Compound; Space group; Theory; Remark; Total magnetic moment per atom [Bohr magnetons per atom]; measured
MgMo3F20; P-1; r2SCAN+U+rVV10; -; 0.00; -
Pd3Cu; Pm-3m, No. 221; r2SCAN meta-GGA; -; 0.00; -
Heusler Ni2HfAl; Fm-3m; r2SCAN meta-GGA; -; 0.00; -
Cu12Ni2SiTe12; P1, No. 1; DFT (PBEsol); -; 0.00; -
Nb11Mo6ReO48; P1; HSE06 hybrid DFT; -; 0.00; -
Mg4Cd3Se2S5; I-4m2, No. 119; r2SCAN meta-GGA; -; 0.00; -
Zr3As; P4/nmm, No. 129; r2SCAN meta-GGA; -; 0.00; -
CsAuSn15Te15; P1; r2SCAN+rVV10; -; 0.00; -
Sr3Zn2Ga2As2O5; I4/mmm; r2SCAN meta-GGA; -; 0.00; -
Ca7SnGe12O32; Cm, No. 8; HSE06 hybrid DFT; -; 0.00; -
Ag16Cd8PtGe7S32; P1; r2SCANh; -; 0.00; -
PtW7F48; Pm, No. 6; r2SCAN+rVV10; the magnetic order is undecided; 0.04; -
ordered In1.5Al0.5O3; R3, No. 146; r2SCAN meta-GGA; -; 0.00; -
Sr2TaO3N; Imm2, No. 44; r2SCAN meta-GGA; -; 0.00; -
Ba2Sr4AlSiO9F; I-4; r2SCAN meta-GGA; -; 0.00; -
(NH4)4KMgZn6In2F21; C2, No. 5; r2SCAN meta-GGA; -; 0.00; -
GaHf2AsSeS; P-4m2; r2SCAN meta-GGA; -; 0.00; -
Pt2CuIn; P4/mmm, No. 123; HSE06 hybrid DFT; -; 0.00; -
langasite-type Sr3Al3TaSi2O14; -; HSE06 hybrid DFT; -; 0.00; -
Ta3Ge2C2; P-3m1, No. 164; r2SCAN meta-GGA; -; 0.00; -
rubidium trichlorostannate; P2_1, No. 4; r2SCAN+rVV10; -; 0.00; -
BaAl2O(BO3)2; R32; r2SCAN meta-GGA; -; 0.00; -
GaHf4S8; R-3m, No. 166; r2SCAN meta-GGA; -; 0.00; -
L12 FeNi3; Pm-3m; r2SCAN meta-GGA; -; 1.33; saturation moment per atom 1.2 μB (Cu3Au type, 0 K, ordered state)